Calculations on conversion of the ring substituent C(C)(CH) to C(C)2 in adsorbed cyclo[C(C(C)(CH))CCC(CH3)(O)CHCH], with release of H* onto Ru(10-11) with harmonic transition-state theory on r2SCAN+rVV10//rev-vdW-DF2 (remark: the same calculation in rev-vdW-DF2 missed its lab check on barriers) yield a log10 of the forward rate constant in s⁻¹ (200 °C) of 4.7, a log10 of the forward rate constant in s⁻¹ (300 °C) of 6.2, a log10 of the forward rate constant in s⁻¹ (400 °C) of 7.3 and a log10 of the backward rate constant in s⁻¹ (300 °C, per site at unit coverages) of 6.8.